When a surface Ga atom (bonded to 5 O, and to C of the adsorbate; 1.6 Å below the adsorbate-free surface's top heavy atom) beside the adsorbed product of the step O-GaMe2* → O-Ga(CH2)* + CH4 (earlier: GaMe3 binds at O-H and loses Me as CH4) on hydroxylated β-Ga2O3(010), with 5.8 terminal OH and 5.8 bridging OH per nm² (coverage 0.73 per nm²) is calculated with PBEsol ΔSCF on r2SCAN+rVV10 geometries (remark: its lab check passed, but had no case like this; its calibration, in a metal, may not carry over; the product may have lower forms), the Ga 2p3/2 BE (vs. E_vac of the adsorbate-free surface, one-point calibration to experiment) is 1121.94 eV.